Task: estimate the PBEsol result for an isolated Cu adatom at the B-type step (triangular microfacet) on Pt(111).
Answer: nearest-neighbour distance to Pt at the foot of the step 2.44 Å, QTAIM charge at the foot of the step 0.34 e and magnitude of the Hirshfeld spin moment at the step's foot 0.00 μ_B

Q: What does r²SCAN+rVV10 give for a single W adatom on one layer of pseudomorphic Pt on Ru(0001) (remark: the added element's arrangement is assumed)?
A: The nearest Pt neighbor distance in the transition-state geometry of the most favorable hop is 2.40 Å, the hTS of the easiest hop (zero at the clean surface's outermost atom) is 1.86 Å, the Bader charge at the saddle point of the lowest-barrier hop is 0.88 e and the adatom local spin magnetic moment, magnitude, by Hirshfeld analysis at the saddle of the minimum-barrier hop is 1.94 μ_B.

Q: What does r²SCAN+rVV10 give for a single Ir adatom on a pseudomorphic two-layer Pt film on Ir(111) (remark: functionals disagree on its spin; the added element's arrangement is assumed)?
A: The nearest Pt neighbor distance in the transition-state geometry of the most favorable hop is 2.46 Å, the hTS of the easiest hop (zero at the clean surface's outermost atom) is 1.90 Å, the Bader charge at the saddle point of the lowest-barrier hop is 0.16 e and the adatom local spin magnetic moment, magnitude, by Hirshfeld analysis at the saddle of the minimum-barrier hop is 1.71 μ_B.